First-principles data

Compound	System	Method	Remark	Ea,app along the proposed path (gas-phase reactant as reference) [eV]
the reaction MoOCl3* → MoOCl2* + Cl* on Mo(111)	-	rev-vdW-DF2	this method missed its lab check; it probably has a faster way to split; no saddle, as the path falls straight to the products; a reactant or product has no intact minimum; further bonds break past the saddle	-6.23
SiH3F* → SiH2F* + H* on Ir(111)	-	RPBE//rev-vdW-DF2	it probably has a faster way to split; no saddle, as the path falls straight to the products; a reactant or product has no intact minimum; further bonds break past the saddle	-1.82
O–O bond breaking (O2* → 2 O*) on Ru(0001) at an acac precoverage of 2.5 per nm²	1.59 nm² cell, acac: acetylacetonate	r2SCAN+rVV10//rev-vdW-DF2	the same calculation in rev-vdW-DF2 missed its lab check on clean surfaces' barriers; the barrier may be far too high, as the top wasn't joined to the reactant; any barrier to entering the layer is left out; no saddle, as the path falls straight to the products	-2.28
SiH2F2* → SiHF2* + H* on Rh(211)	-	r2SCAN+rVV10//rev-vdW-DF2	the same calculation in rev-vdW-DF2 missed its lab check; it probably has a faster way to split; no saddle, as the path falls straight to the products; the slab's lower magnetic state isn't used; a reactant or product has no intact minimum; further bonds break past the saddle	-2.88
reaction Zn(Me-amd)(C2H5)* → Zn(C2H5)* + Me-amd* on Cu(111)	Me-amd: N,N'-dimethylacetamidinate	r2SCAN+rVV10//rev-vdW-DF2	the same calculation in rev-vdW-DF2 missed its lab check; no saddle, as the path falls straight to the products; a reactant or product has no intact minimum	-2.35
the reaction Al(CH3)3* → Al(CH3)2* + CH3* on Al/Ir-terminated IrAl(110)	-	RPBE//rev-vdW-DF2	the path may not begin at the reactant's pose; no saddle was found on the path	-0.77